Computed values

At the HSE06 ΔSCF on r2SCAN+rVV10 geometries level, a Cl atom (in Cl2Hf; bonded to Hf, and to Hf of the surface; accepting an H bond from O) of the adsorbed product of the step O-H* + O-HfCl3* → (O)2HfCl2* + HCl (earlier: HfCl4 binds at O-H and loses Cl as HCl) on hydroxylated monoclinic HfO2(001), with 7.6 bridging OH per nm² (coverage 0.95 per nm²) (remark: not checked against measurements; the product may have lower forms) shows a core-level Cl 2p3/2 binding-energy shift (relative to Cl bonded to Hf in gaseous HfCl4) of -2.02 eV.